Calculated properties

Task: estimate the PET-OMat-S+D3(BJ) (machine-learned potential) result for ScCl3 (R-3) (+1.5% biaxial strain in the (0001) plane).
Answer: frequency of the lowest Γ-point optical mode (negative values denote imaginary frequencies) 77.71 1/cm

Task: estimate the non-SCC DFTB (tight binding) result for SiO2 (I4_1/amd) (-1.6% uniaxial strain along [100]).
Answer: frequency of the lowest Γ-point optical mode (negative values denote imaginary frequencies) 377.6 1/cm

Q: What does SevenNet-l3i5 (machine-learned potential) give for SnPbY6 (P4/mmm)?
A: The frequency of the lowest Γ-point optical mode (negative values denote imaginary frequencies) is 54.69 1/cm.

Q: What does MACE-MPA-0 (machine-learned potential) give for AlLa3O6 (Cm)?
A: The frequency of the lowest Γ-point optical mode (negative values denote imaginary frequencies) is 70.08 1/cm.

Task: estimate the DFT-PBEsol result for Cd5S3Se2 (R3m) (+2% biaxial strain in the (0001) plane, other dimensions held).
Answer: frequency of the lowest Γ-point optical mode (negative values denote imaginary frequencies) 26.77 1/cm

Q: What does PET-OMat-S (machine-learned potential) give for Ni7CuC2 (P4/mmm)?
A: The frequency of the lowest Γ-point optical mode (negative values denote imaginary frequencies) is 43.84 1/cm.

Q: What does GFN1-xTB (tight binding) give for Ge3Si (P-3m1)?
A: The frequency of the lowest Γ-point optical mode (negative values denote imaginary frequencies) is 42.84 1/cm.

Q: What does PET-MAD-S 1.6 (machine-learned potential) give for Ti2SiGe (Pmma) (remark: doubtful: it relaxed to a cell whose proportions differ from the given one's by over 8%)?
A: The frequency of the lowest Γ-point optical mode (negative values denote imaginary frequencies) is 86.46 1/cm.

Task: estimate the DFT-PBEsol result for rhombohedral TiBaO3 (R3m) (+3% biaxial strain in the (0001) plane).
Answer: frequency of the lowest Γ-point optical mode (negative values denote imaginary frequencies) 137.5 1/cm, average electronic part of the relative permittivity 5.606, polarization-averaged long-wavelength refractive index 2.368 and n_e − n_o -0.171
Measurements on TiBaO3 (phase not stated) find a size of the birefringence of 0.061 (single crystal, at 546 nm, melt-grown, ferroelectric phase). Measurements on unstrained TiBaO3 (P4mm) find an electronic permittivity of 5.4. Measurements on unstrained TiBaO3 (perovskite) find a refractive index of 2.4 (single crystal, n0).

Q: What does PET-OMat-S (machine-learned potential) give for Cd6HgTe7 (R3m)?
A: The frequency of the lowest Γ-point optical mode (negative values denote imaginary frequencies) is 14.61 1/cm.

Q: What does CHGNet 0.3.0 (machine-learned potential) give for a nanosheet of WSSe (+0.75% biaxial strain in its plane)?
A: The frequency of the lowest Γ-point optical mode (negative values denote imaginary frequencies) is 161.8 1/cm.

Q: What does PET-MAD-S 1.6 (machine-learned potential) give for Ir4TiSc (F-43m)?
A: The frequency of the lowest Γ-point optical mode (negative values denote imaginary frequencies) is -83.34 1/cm.

Task: estimate the DFT (LDA) result for ZnHgTe2 (P3m1).
Answer: frequency of the lowest Γ-point optical mode (negative values denote imaginary frequencies) 26.67 1/cm

Task: estimate the PET-MAD-S 1.6+D3(BJ) (machine-learned potential) result for Y6InAlN8 (C2/m).
Answer: frequency of the lowest Γ-point optical mode (negative values denote imaginary frequencies) -111.7 1/cm

Q: What does PBE+D3(BJ) give for ZnSiN2 (R3m) (at 3 GPa)?
A: The frequency of the lowest Γ-point optical mode (negative values denote imaginary frequencies) is 160.8 1/cm.

Task: estimate the MACE-MPA-0 (machine-learned potential) result for Ta2CrCN2 (Imm2).
Answer: frequency of the lowest Γ-point optical mode (negative values denote imaginary frequencies) 55.87 1/cm

Q: What does DFT-PBE give for Na2Te (Fm-3m)?
A: The frequency of the lowest Γ-point optical mode (negative values denote imaginary frequencies) is 130.2 1/cm and the average electronic part of the relative permittivity is 4.329.

Task: estimate the PET-OMat-S (machine-learned potential) result for InPdAu2 (Pmmm).
Answer: frequency of the lowest Γ-point optical mode (negative values denote imaginary frequencies) 65.25 1/cm

Q: What does EAM (force field) give for MoTi (Cmmm) (+1% uniaxial strain along [010], other dimensions held) (remark: doubtful: it relaxed to a cell whose proportions differ from the given one's by over 8%)?
A: The frequency of the lowest Γ-point optical mode (negative values denote imaginary frequencies) is 108.8 1/cm.

Q: What does DFT-r2SCAN give for Hg2SSe (R-3m)?
A: The frequency of the lowest Γ-point optical mode (negative values denote imaginary frequencies) is -123.2 1/cm.

Q: What does PET-OMat-S+D3(BJ) (machine-learned potential) give for wurtzite GaSb?
A: The frequency of the lowest Γ-point optical mode (negative values denote imaginary frequencies) is 35.45 1/cm.

Q: What does PET-OMat-S (machine-learned potential) give for CrW3O12 (P4)?
A: The frequency of the lowest Γ-point optical mode (negative values denote imaginary frequencies) is -110.0 1/cm.

Task: estimate the PET-OMat-S (machine-learned potential) result for Ti2NBr (P-6m2) (+2% biaxial strain in the (0001) plane, other dimensions held).
Answer: frequency of the lowest Γ-point optical mode (negative values denote imaginary frequencies) 159.6 1/cm

Q: What does MACE-MPA-0 (machine-learned potential) give for RuTiO4 (Pmn2_1)?
A: The frequency of the lowest Γ-point optical mode (negative values denote imaginary frequencies) is -121.5 1/cm.